{"formula": "CaLuTiO₄F", "sg": "Pnma", "xc": "HSE06", "magnetic moment [μB/atom]": 0.0}
{"formula": "Cr4AlB5", "sg": "Cmcm", "xc": "r2SCAN", "volumetric mass density [g/cm³]": 5.57, "energy relative to competing phases [meV per atom]": 3, "atomisation energy per atom [eV atom⁻¹]": 5.24, "total density of states (TDOS) at E_F [per eV per atom]": 0.28}
{"formula": "Hg12Zn6MoO17", "sg": "Cm", "xc": "HSE06", "calculated minimum direct band gap [eV]": 0.31}
{"formula": "Sc₅Ta₂N₅", "sg": "I4/mmm", "case": "compare: mixture", "xc": "RPBE against the same mixture relaxed again", "energy above the competing-phase mixture (RPBE) [meV per atom]": 72}